Calculated properties

Calculations on Sn4Pd3Ca2 (No. 64) with r²SCAN yield an ε″ (interband, 3 eV) of 7.6 and an ε″ (interband, 5 eV) of 6.9.